DFT results

1. CuS (space group C2/m, No. 12): DFT (r2SCAN) (remark: doubtful) β angle of the conventional unit cell 113.2 °
2. Cs2CrClBr5 (space group I4mm), +2.4% biaxial strain in the (001) plane: DFT (PBEsol) mean atomic volume 31.9 Å³ per atom
3. NbAg3Zn2 (space group P4/mmm, No. 123): DFT (PBEsol) mean atomic volume 15.7 Å³ per atom
4. In2Sb7 (space group P-31m): hybrid DFT (HSE06) (remark: doubtful: it includes the strain energy of another functional's geometry) E_form 0.24 eV per atom